When Be2GeO4 (space group #14) is calculated with hybrid DFT (HSE06), the magnetic moment is 0.00 μB per atom.

When HgY2H2 (space group #139) is calculated with DFT (r2SCAN), the magnetic moment is 0.00 μB per atom.

We ran r²SCAN+rVV10 on K4GeSe4 (space group P-43n) and found that its magnetic moment is 0.00 μB per atom.

When YbMgC2O6 (space group #148) is calculated with DFT (r2SCAN), the magnetic moment is 0.00 μB per atom.

When MgMoPt (space group F-43m) is calculated with DFT (PBE), the magnetic moment is 0.00 μB per atom.

We ran r²SCAN+rVV10 on KTa2O5 (space group Cmmm) and found that its magnetic moment is 0.00 μB per atom.

When lithium hydroxide (space group #129) is calculated with DFT (r2SCAN), the magnetic moment is 0.00 μB per atom.

When TiTeO4 (space group #15) is calculated with r²SCAN+D4, the magnetic moment is 0.00 μB per atom.

When Cu3TlS2 (space group #12) is calculated with DFT (r2SCAN), the magnetic moment is 0.00 μB per atom.

When GaRhTh (space group #189) is calculated with DFT (r2SCAN), the magnetic moment is 0.00 μB per atom.

We ran r²SCAN+rVV10 on ZnCs2GeS4 (space group #5) and found that its magnetic moment is 0.00 μB per atom.

We ran DFT (r2SCAN) on nickel arsenic sulfide (space group #198) (remark: the magnetic order is undecided) and found that its magnetic moment is 0.13 μB per atom.

When MoAgLi3O5 (space group #9) is calculated with r²SCAN+rVV10, the magnetic moment is 0.00 μB per atom.

When Ag4Sr3I (space group #166) is calculated with r²SCAN+rVV10, the magnetic moment is 0.00 μB per atom.

When Zr5Na2Se8 (space group #12) is calculated with DFT (r2SCAN), the magnetic moment is 0.00 μB per atom.

When AlZnNiSc (space group #216) is calculated with DFT (r2SCAN), the magnetic moment is 0.00 μB per atom.

We ran hybrid DFT (HSE06) on CsLu(CO3)2 (space group P-4m2) and found that its magnetic moment is 0.00 μB per atom.

We ran hybrid DFT (HSE06) on bismuth oxyselenide (space group #139) and found that its magnetic moment is 0.00 μB per atom.

We ran DFT (r2SCAN) on β-zirconium and found that its magnetic moment is 0.00 μB per atom.

We ran r²SCAN+rVV10 on AcLiSb2 (space group #129) and found that its magnetic moment is 0.00 μB per atom.

When Ru2LaSi2 (space group #139) is calculated with r²SCAN+rVV10, the magnetic moment is 0.00 μB per atom.

When LiMoN2 (space group R3m) is calculated with DFT (r2SCAN) (remark: the magnetic order is undecided), the magnetic moment is 0.07 μB per atom.

When ordered Ga0.5Al0.5Sb (space group #115) is calculated with DFT (r2SCAN), the magnetic moment is 0.00 μB per atom.

We ran DFT (r2SCAN) on NbTiS2 (space group #187) and found that its magnetic moment is 0.00 μB per atom.